Computed values

Calculations on SnSi11 (Cm, #8) (lattice parameters set to GeSi11 values) with DFT (PBE) yield a mean distance to the nearest neighbour of 2.347 Å and a mean distance from the Sn site to its 4 nearest neighbours of 2.530 Å.
Calculations on Ni5Pt3CoFe3 (Pmm2, #25) (under biaxial strain of -2.25% in the (001) plane, other dimensions fixed) with DFT (PBE) yield a mean distance to the nearest neighbour of 2.521 Å, a shortest distance from Fe to its first shell of neighbours of 2.458 Å and a longest distance from Fe to its first shell of neighbours of 2.673 Å.
With DFT (PBEsol), we obtain for ZnHgSSe (R3m, #160) (under biaxial strain of +2% in the (0001) plane, other dimensions fixed) a mean distance to the nearest neighbour of 2.460 Å, a shortest distance from Zn to its first shell of neighbours of 2.325 Å and a longest distance from Zn to its first shell of neighbours of 2.503 Å.
With DFT (PBEsol), we obtain for Al2Sc3Y2N7 (R3m, #160) (under biaxial strain of +1% in the (0001) plane, other dimensions fixed) a mean distance to the nearest neighbour of 2.234 Å, a shortest distance from Y to its first shell of neighbours of 2.350 Å and a longest distance from Y to its first shell of neighbours of 2.357 Å.
With PBE+D3(BJ), we obtain for MoSSe (P-3m1, #164) (under biaxial strain of -4.5% in the (0001) plane, other dimensions fixed) a mean distance to the nearest neighbour of 2.415 Å, a shortest distance from Mo to its first shell of neighbours of 2.372 Å and a longest distance from Mo to its first shell of neighbours of 2.499 Å.
Calculations on V3Ti3GeSi2 (P-6, #174) (lattice parameters set to Ti3Co3GeSi2 values) with DFT (PBEsol) yield a mean distance to the nearest neighbour of 2.398 Å and a mean distance from the V site to its 12 nearest neighbours of 2.606 Å.
With r2SCAN meta-GGA, we obtain for Sn2PbBaO6 (P4/mmm, #123) (+1% [001] uniaxial strain, lateral dimensions fixed) a mean distance to the nearest neighbour of 2.228 Å, a shortest distance from O to its first shell of neighbours of 2.052 Å and a longest distance from O to its first shell of neighbours of 2.094 Å.
Calculations on wurtzite AlN (P63mc) (on the lattice of GaN) with DFT-LDA yield a mean distance to the nearest neighbour of 1.926 Å and a mean distance from the Al site to its 4 nearest neighbours of 1.931 Å.
Calculations on SnCa2Sb (Amm2, #38) (under biaxial strain of +2.4% in the (010) plane, other dimensions fixed) with DFT (PBEsol) yield a mean distance to the nearest neighbour of 3.148 Å, a shortest distance from Ca to its first shell of neighbours of 3.234 Å and a longest distance from Ca to its first shell of neighbours of 3.290 Å.
With DFT (PBEsol), we obtain for Y2GeO5 (C2/c, #15) (under biaxial strain of +2.4% in the (100) plane, other dimensions fixed) a mean distance to the nearest neighbour of 1.934 Å, a shortest distance from Y to its first shell of neighbours of 2.213 Å and a longest distance from Y to its first shell of neighbours of 2.786 Å.
With rev-vdW-DF2, we obtain for V4Sn2C3Ge3 (P3m1, #156) (lattice parameters set to Sn2Si4C3Ge3 values) a mean distance to the nearest neighbour of 2.216 Å and a mean distance from the V site to its first shell of neighbours of 2.271 Å.
With DFT (PBE), we obtain for a sheet of SnSe (isotropic in-plane strain of +2.25%) a mean distance to the nearest neighbour of 2.716 Å, a height between the outermost atoms of 2.742 Å, a shortest distance from Sn to its first shell of neighbours of 2.716 Å and a longest distance from Sn to its first shell of neighbours of 3.386 Å.